When YAlN2 [P4/mmm] is calculated with RPA@r2SCAN, the alloy formation enthalpy from the Fm-3m parent compounds YN and AlN is 485.3 meV atom⁻¹.